{"compound": "Mg2La2CuAgP4", "space_group": "Cm", "method": "PET-OMAD-S (machine-learned potential)", "transverse speed of sound in a polycrystal [km/s]": 2.705, "elastic Debye temperature [K]": 327.7}
{"compound": "AlB3N3As", "space_group": "R3m", "method": "r²SCAN", "formation energy [eV per atom]": -0.51}
{"compound": "BaBi2O6", "space_group": "P-31m", "lab value": "optical gap = 1.93 eV (diffuse reflectance)", "method": "SCAN0", "theoretical smallest direct gap [eV]": 3.726}
{"compound": "Cs2MgPbS4", "space_group": "I-42m", "method": "PET-OMAD-S (machine-learned potential)", "formation energy [eV per atom]": -0.91}
{"compound": "NaLi3Te2", "space_group": "P-4m2", "method": "PBEsol", "static dielectric constant": 8.9}
{"compound": "AlSiS", "space_group": "R-3m", "system": "-0.75% biaxial strain in the (0001) plane", "method": "HSE06+D3(BJ)", "theoretical smallest direct gap [eV]": 2.272}
{"compound": "Ta3MoAs4", "space_group": "C2", "method": "r²SCAN", "remark": "without LO-TO splitting", "highest zone-center phonon frequency [cm⁻¹]": 276}
{"compound": "BaSrNF", "space_group": "R3m", "method": "PET-MAD-S 1.6 (machine-learned potential)", "shear modulus (Hill average) [GPa]": 19.61, "Young's modulus (Hill average) [GPa]": 52.16, "elastic constant C11 [GPa]": 99.49, "elastic constant C12 [GPa]": 40.69, "elastic constant C13 [GPa]": 20.82, "elastic constant C33 [GPa]": 97.73}
{"compound": "BeGeN2", "space_group": "I-42d", "method": "PET-MAD-S 1.6 (machine-learned potential)", "lowest optical phonon at the zone centre (negative if imaginary) [cm⁻¹]": 266.2, "mean lattice thermal conductivity at 300 K [W/(m K)]": 77.55, "lattice thermal conductivity across the c axis at 300 K [W/(m K)]": 75.70, "lattice thermal conductivity along the c axis at 300 K [W/(m K)]": 81.25, "mean lattice thermal conductivity at 300 K with a single isotope of each element [W/(m K)]": 93.86}
{"compound": "Ca2Sn3O8", "space_group": "C2/m", "system": "-2% uniaxial strain along [010]", "method": "r2SCAN+D3(BJ)", "mean electronic relative permittivity": 3.430, "long-wavelength refractive index (mean over directions)": 1.852}
{"compound": "Ni3Si", "space_group": "Pm-3m", "system": "+2% uniaxial strain along [110]", "method": "LDA", "lowest optical phonon at the zone centre (negative if imaginary) [cm⁻¹]": 199.5}
{"compound": "In3BN3P", "space_group": "P3m1", "system": "-2% biaxial strain in the (11-20) plane", "method": "MACE-MPA-0 (machine-learned potential)", "remark": "without LO-TO splitting", "highest zone-center phonon frequency [cm⁻¹]": 754}